Formula & Symmetry & Case & Method & Remark & Result \\
\hline
bare Ru(0001) & - & reaction [C4H9S]* + MoCl5 → Cl* + [C4H9S]MoCl4 at a full inhibitor layer of butanethiol (bound by BuSH → C4H9S* + ½ H2; 5.7 per nm²), less one molecule per cell,, 1.57 nm² cell, gas at 10 Pa & transition-state theory on r²SCAN+rVV10 & not checked against measurements; from a constrained structure, not a true saddle; the adsorbed precursor is ionized, so this holds only at about one per cell; the separated products may be too high; the top may be a constrained point on the way into the layer; with estimated vibrations & log10(r$_{net}$ / s⁻¹) per site at 250 °C, competing reactions neglected -7.1; log10(r$_{net}$ / s⁻¹) per site at 400 °C, competing reactions neglected -1.4; log10(r$_{net}$ / s⁻¹) per site at 550 °C, competing reactions neglected 1.5 \\
hexagonal HfRuP & - & DFT-r2SCAN optimised crystal structure & PBEsol + Boltzmann transport with a constant mean free path & the same calculation in r2SCAN missed its lab check; a component's sign depends on the scattering that is assumed; so anisotropic that a polycrystal's value can lie far from the mean & ordinary low-field Hall coefficient R$_H$ for B ∥ a at 295 K (negative for electrons) 1.41 ×10⁻¹⁰ m³/C; ordinary weak-field Hall coefficient at 295 K with the field along the c axis (negative for electron-like carriers) 20.9 ×10⁻¹⁰ m³/C; orientationally averaged weak-field ordinary Hall coefficient at 295 K 7.92 ×10⁻¹⁰ m³/C \\
a-HfO$_2$ (6.7 OH/nm²) & - & tetrakis(dimethylamido)hafnium adsorbed on a full inhibitor layer of pyrrole (bound by pyrrole + OH* → C4H4N* + H2O; 3.3 per nm²), less one molecule per cell,, A = 1.19 nm² per cell & transition-state theory on ωB97M-V//r²SCAN+rVV10 & not checked against measurements; one patch of a glass that a learned potential made; with estimated vibrations & Arrhenius E$_{des}$ for intact molecular desorption at 250 °C 1.26 eV; log10 of the first-order rate constant for molecular desorption in s⁻¹ at 150 °C 4.1; log10 of the first-order rate constant for molecular desorption in s⁻¹ at 250 °C 7.0; log10 of the first-order rate constant for molecular desorption in s⁻¹ at 350 °C 8.9 \\
tetragonal HfO$_2$ in P42/nmc with La at 6.25% and Gd at 6.25% of the cation sites and O vacancies at 3.12% of the O sites for charge neutrality & - & σ = 0, single SQS configuration, Hf$_{28}$La$_2$Gd$_2$O$_{62}$ & HSE & the same calculation in r2SCAN+rVV10 missed its lab check; the tetragonal cell is distorted, and is tetragonal only on average & mean strain-clamped static permittivity, electronic plus ionic 39.8; lowest eigenvalue of the clamped static dielectric tensor 24.2; median principal value of the static relative permittivity tensor, constant strain 40.8; highest principal component of the static clamped-strain permittivity 54.3 \\
free-standing (001) slab of monoclinic (P21/c) Hf$_{0.5}$Zr$_{0.5}$O$_2$ with 6 cation layers & - & Hf planes alternating with Zr planes, HCl coverage: 1 per 27 Å² cell on each face & one-shot HSE06 on r²SCAN+rVV10 orbitals and geometries & this method missed its lab check; sensitive to the arrangement of H; the k-mesh can miss a band edge & bulk-based ionization potential (IP) of the surface with higher E$_{vac}$ 8.86 eV; IP (bulk VBM, lower-vacuum-level side) 8.19 eV \\
[Pb(NH$_3$)(OH)(H$_2$O)$_2$]⁺ dissolved in water & - & distorted seesaw, singlet & ωB97M-V/SMD//B3LYP-D4 with no outer waters & - & HOMO energy -9.762 eV; E(LUMO) (may correspond to a diffuse state) 0.689 eV; solvation free energy (continuum model) -328.9 kJ mol⁻¹; μ (center-of-mass origin) 5.51 D \\
gas-phase reaction SnH3(OH) → SnH2 + H2O & - & - & PBE0-D3(BJ) & not checked against measurements & ΔH‡ (298 K), one step 193.1 kJ mol⁻¹; Δ‡S (one step, 298 K, 1 bar) -1 J/(mol K) \\
hexagonal BN & - & W interstitial defect (W$_{\mathrm{i}}$) & DD-RSH-CAM & a lower state may be missing; spin-orbit coupling matters here, and is left out; less sure for a partly filled d or f shell; this method missed its lab check & (3+/2+) defect level above the top of the valence band 0.74 eV; (3+/2+) defect level below the bottom of the conduction band 5.99 eV; (2+/+) defect level above the top of the valence band 1.94 eV; (2+/+) defect level below the bottom of the conduction band 4.79 eV; (+/0) defect level above the top of the valence band 3.54 eV; donor ionization energy (+/0) 3.19 eV \\
electron-attachment-induced SiH$_3$ loss from gas-phase Ge(SiH$_3$)$_3$ giving Ge(SiH$_3$)$_2$⁻ & - & - & B2GP-PLYP-D3(BJ)//ωB97X-D3(BJ) & not checked against measurements & 0 K thermochemical threshold energy 0.48 eV \\
gas-phase dissociative electron attachment e⁻ + CuCp(OH) → Cu(OH)⁻ + Cp & - & - & B2GP-PLYP-D3(BJ)//ωB97X-D3(BJ) & not checked against measurements; the double hybrid and the other functionals disagree & 0 K thermochemical threshold energy 0.47 eV \\
(110) 180° domain wall in orthorhombic Pca21 Hf$_{0.5}$Zr$_{0.5}$O$_2$ & - & with the tetragonal pattern kept and the polar layers in register, cations ordered in planes that alternate along c & r²SCAN+rVV10 & not checked against measurements & polarization jump across the domain wall, O kept within its cation tetrahedron 107.8 μC cm⁻²; expansion perpendicular to the domain wall 1 pm \\
gas-phase formation of Ti(HCOO)F$_3$ and HF from TiF$_4$ and HCOOH by protonolysis & - & - & PBE0-D3(BJ)//ωB97X-D3(BJ) & the same calculation in ωB97M-V missed its lab check on activation energies; the saddle lies below the separated products & activation enthalpy ΔH‡ at 298 K for the singlet pathway from isolated reactants 29.8 kJ mol⁻¹ \\
bare Ru(0001) surface relative to amorphous SiO$_2$ with 4.1 OH nm⁻² & - & initial uptake of (cyclopentadienyl)tris(dimethylamido)hafnium after the inhibitor butanal (100 Pa; a layer with a one-molecule gap in each cell wherever it stays), 10 Pa precursor partial pressure & transition-state theory on r²SCAN+rVV10 (no better than guessing on published processes) & this method missed its lab check on sticking probabilities; first steps on ideal surfaces, not a film's selectivity; one patch of a glass that a learned potential made; the slab has a lower form; this approach missed its lab check on selectivity; uptake on Ru(0001) may be too high & log10 of the uptake selectivity for Ru(0001) over SiO$_2$ (ratio of rates) at 150 °C -3.3; log10 of the uptake selectivity for Ru(0001) over SiO$_2$ (ratio of rates) at 250 °C -4.7; log10 of the uptake selectivity for Ru(0001) over SiO$_2$ (ratio of rates) at 350 °C -5.7 \\
amorphous-phase In$_2$O$_3$ & - & In atom (neighbours O at 2.04, 2.14, 2.18, 2.19 and 2.20 Å; nearest metal In at 3.23 Å; 2.89 Å from the defect) at interstitial H (charge +1; as a hydroxyl; nearest metals In at 2.5 Å, In at 2.5 Å, In at 2.7 Å, In at 2.8 Å and In at 2.9 Å) & LAK on r²SCAN geometries & such values missed their lab check, which had only other elements; a learned potential made the glass & quadrupole coupling constant C_Q of ¹¹⁵In 284 MHz; asymmetry parameter of the nuclear quadrupole interaction 0.55 \\
amorphous In-Ga-Zn oxide (In:Ga:Zn = 1:3:6) & - & Zn atom (bonded to 4 O; 3.81 Å from the defect) at an O vacancy (charge 0; the missing O was bonded to 1 Ga and 2 Zn; nearest metals Ga at 1.5 Å, Zn at 1.6 Å, Zn at 2.6 Å, Ga at 2.9 Å and Zn at 3.7 Å) & HSE06 on r²SCAN geometries & such values missed their lab check; a learned potential made the glass; includes a lasting rearrangement of the glass & ⁶⁷Zn quadrupolar coupling constant C_Q 17.2 MHz \\
low quartz (SiO$_2$) & - & substitutional Ge impurity at the Si site (Ge$_{\mathrm{Si}}$), charge -1, spin 1/2, about C1 symmetry, nucleus: O with 2 Si at 1.61 Å, 3.43 Å from the atom with the most spin & PBEsol on HSE06 geometries & a lower, rearranged state exists & isotropic part of the ¹⁷O hyperfine tensor -11.6 MHz; anisotropic ¹⁷O hyperfine coupling constant b (A∥ = a + 2b) -0.83 MHz; ¹⁷O quadrupole coupling constant -5.21 MHz; local spin population from Voronoi analysis 0.020 electrons \\
zinc-blende SiGe & #216 & Cu interstitial defect (Cu$_{\mathrm{i}}$), an ordered alloy, charge 0, spin 1/2, about Td symmetry, nucleus: Si with 4 Ge at 2.40 Å, 4.61 Å from the atom with the most spin, mean of 12 alike & DD-PBE0 on HSE06 geometries & probably depends on the cell's size; the isotropic part lacks core polarization & ²⁹Si isotropic hyperfine coupling constant -2.66 MHz; anisotropic part b of the silicon-29 hyperfine interaction (where A∥ = a + 2b) -1.05 MHz \\
the gas-phase dissociation tBu-amd⁻ → CH3CNC(CH3)3⁻ + NtBu & - & parent molecule: the neutral radical of the N,N'-di-tert-butylacetamidinato ligand & ωB97M-V//ωB97X-D3(BJ) & not checked against measurements & D(0 K) 4.46 eV \\
gas-phase ion-pair formation e⁻ + Ir(hfac) → Ir⁺ + hfac⁻ + e⁻ & - & hfac: hexafluoroacetylacetonato & B2GP-PLYP-D3(BJ)//ωB97X-D3(BJ) & not checked against measurements; includes a large, rough spin-orbit shift; a ground state's spin is unsure & 0 K thermochemical threshold energy 8.37 eV \\
CNH adsorbed on the Hf/N-terminated HfN(100) surface & - & - & optB88-vdW//rev-vdW-DF2 & the same calculation in rev-vdW-DF2 missed its lab check; the program warned about an electronic state & ΔE$_f$ (vs. CH$_4$(g), NH$_3$(g), H$_2$(g)) 1.66 eV \\
amorphous-phase Ga$_2$O$_3$ & - & O atom (bonded to 2 Ga; 1.63 Å from the defect) at interstitial H (charge +1; as a hydroxyl; nearest metals Ga at 2.4 Å, Ga at 2.4 Å, Ga at 2.7 Å, Ga at 2.7 Å and Ga at 2.7 Å) & r²SCAN & not checked against measurements; a learned potential made the glass; without the cell's charged background, about 0.2 eV higher per unit of positive charge; with the core hole its sign may differ & initial-state O 1s binding energy relative to the average for oxygen in the defect-free film -0.26 eV; defect-induced initial-state shift in the O 1s binding energy of the same atom 0.26 eV \\
vacuum-separated Hf$_{0.5}$Zr$_{0.5}$O$_2$ (001) slab containing 6 cation planes and constructed from the non-centrosymmetric orthorhombic structure (space group Pca2_1) & - & polar axis c, Hf and Zr in alternate planes, 1×2 cell, with 2 × (OH⁻ added on the positive face and H⁺ added on the negative face), doped with 1 Ti for Hf per 53 Å² cell, dopants in the outermost cation layer at the polarization's positive face & LDA on r²SCAN+rVV10 geometries & the same calculation in r2SCAN+rVV10 missed its lab check & Ti seg. energy vs. mid-film position (favorable when negative) -0.949 eV per Ti \\
bare Pt(111) surface & - & reaction MoO2Cl2 → MoOCl2* + O* (dissociative adsorption), A = 1.07 nm² per surface cell & RPBE//r²SCAN+rVV10 & not checked against measurements; its electronic state is in doubt & energy change from the separated reactants to the product, at the best site located 1.07 eV \\
CH$_3$/ZrSi$_2$(021) adlayer (Si-terminated substrate, axes c < a < b) & - & in-plane cell area 0.92 nm² & rev-vdW-DF2 & not checked against measurements; the surface itself rearranges; may be far too high, as forms that rebuild the surface were set aside & integral adsorption energy per adsorbate at 9.8 nm⁻² (negative if bound) -2.08 eV; integral adsorption energy per adsorbate at 10.9 nm⁻² (negative if bound) -1.94 eV \\
hydroxylated monoclinic ZrO2(-111), with 4.5 bridging OH per nm² & - & reaction C2H3O2* + H2 → AcOH + H* at a full inhibitor layer of acetic acid (bound by AcOH + OH* → C2H3O2* + H2O; 4.5 per nm²), 1.33 nm² cell, gas at 10 Pa & transition-state theory on ωB97M-V//r²SCAN+rVV10 & r2SCAN+rVV10 missed its lab check on layers' densities and losses; an unconfirmed saddle; the loss may only thin the layer; with estimated vibrations & log10(r$_{net}$ / s⁻¹) per site at 150 °C, competing reactions neglected -20.8; log10(r$_{net}$ / s⁻¹) per site at 250 °C, competing reactions neglected -15.4; log10(r$_{net}$ / s⁻¹) per site at 350 °C, competing reactions neglected -11.7; log10(r$_{net}$ / s⁻¹) per site at 450 °C, competing reactions neglected -9.0 \\
the gas-phase ion-pair formation e⁻ + InFBr2 → InFBr⁺ + Br⁻ + e⁻ & - & - & PBE0-D3(BJ)//ωB97X-D3(BJ) & not checked against measurements & 0 K thermochemical threshold energy 8.18 eV \\
pristine W(110) & - & C atom (in CH3Ga; bonded to 3 H and Ga) of reacted GaMe3 (split into CH3Ga (on W) and 2 × CH3 (on W)), at a coverage of 0.88/nm² & PBEsol ΔSCF on r²SCAN+rVV10 geometries & its lab check passed, but had no case like this; other products may be lower & C 1s core-level binding energy relative to E$_F$ (calibrated against one experimental peak) 283.72 eV \\
O vacancy near the interface of monoclinic HfO$_2$(001) on amorphous SiO$_2$ & - & at a depth of 0.5 Å in monoclinic HfO$_2$ from interface 2 & r²SCAN & one site in one model; includes a wider rearrangement of the stack; the same calculation in HSE06 missed its lab check & +2/+1 transition energy with respect to the valence-band top of monoclinic HfO$_2$ 2.50 eV; +1/0 transition energy with respect to the valence-band top of monoclinic HfO$_2$ 2.58 eV \\
an antiparallel bilayer of PtSe2 in AbC AcB stacking & - & under a vertical pressure of 1 GPa, sites lettered from the bottom, anions in capitals & rev-vdW-DF2 & not checked against measurements & electrostatic potential offset between vacuum plateaus (top minus bottom) 98.0 mV; interlayer shear mode frequency in the rigid-layer approximation 20.9 cm-1; LB mode frequency (rigid-layer approximation) 33.4 cm-1; mean on-site electrostatic potential of the top layer with respect to that of the bottom layer 83.3 mV \\
pair of neutral He and V atoms in vacuum & - & lowest-energy electronic solution found & scalar-relativistic r²SCAN & - & energy gap between the two lowest electronic configurations found at 0.9 Å 0.26 eV; energy gap between the two lowest electronic configurations found at 1 Å 0.01 eV; energy gap between the two lowest electronic configurations found at 1.1 Å 0.19 eV; energy gap between the two lowest electronic configurations found at 1.2 Å 0.34 eV; energy gap between the two lowest electronic configurations found at 1.3 Å 0.46 eV; energy gap between the two lowest electronic configurations found at 1.4 Å 0.54 eV \\
amorphous In-Zn oxide (In:Zn = 1:2) & - & In atom (neighbours O at 2.08, 2.09, 2.22 and 2.27 Å; nearest metal Zn at 2.97 Å; 1.92 Å from the defect) with the most spin in its sphere at an O vacancy holding one H (charge 0; as H on metal; the missing O was bonded to 1 In and 3 Zn; nearest metals In at 1.9 Å, Zn at 1.9 Å, In at 2.4 Å, In at 2.6 Å and Zn at 3.2 Å) & r²SCAN & not checked against measurements; a learned potential made the glass; it may ionize in a larger cell; this method's Ga and In couplings were 30 to 70% too small in two measured radicals; the isotropic part lacks core polarization; this form is never the stable one in HSE06 & isotropic hyperfine interaction with the indium-115 nucleus 1791 MHz; principal ¹¹⁵In hyperfine coupling constant of least magnitude 1741 MHz; middle eigenvalue of the In-115 hyperfine matrix (ordered by magnitude) 1747 MHz; ¹¹⁵In HFCC (largest-magnitude principal component) 1884 MHz \\
pristine Cu(100) & - & ordered monolayer of the thiol C10H5F17S (R-SH → RS* + ½ H2, R = 1H,1H,2H,2H-perfluorodecyl), 2.63 molecules/nm², 1 per cell & rev-vdW-DF2 & not checked against measurements; without the metal adatoms that real thiolates bind & monolayer formation energy per molecule from the uncoated substrate and the vapor (negative values favorable) -2.15 eV; monolayer formation energy per unit area from the uncoated surface and the gas (negative if favourable) -5.7 eV/nm² \\